molybdenum tetrafluoride (MoF4) (space group I4/mmm, tetragonal) was studied in r2SCAN+U+rVV10, where its magnetic moment equals 0.0 μB per atom.
Within r2SCAN+rVV10, ScTi3N5 (space group Cmcm, orthorhombic) is found to have a volume per atom of 10 Å³/atom.